AlGa4As5 (Imm2) by PET-OMAD-S (machine-learned potential) → lowest zone-center optical phonon frequency (negative if imaginary) 58.58 cm⁻¹
SnGe (R-3m), (0001) surface, 21.5 Å film, hydrogen-capped by GGA-PBE → slab thickness between the outermost non-H nuclei 18.52 Å, closest contact distance among atoms other than hydrogen 2.488 Å
WTaS2Te2 (Cm), two-dimensional crystal, 1 layer by LDA (remark: doubtful) → work function 5.76 eV
Ga3In2N5 (R3m), substitutional tin on the indium site (site 1 of 2), 25% Sn by r²SCAN (remark: doubtful) → net spin magnetic moment per cell 0.102 μ_B, maximum local spin moment 0.015 μ_B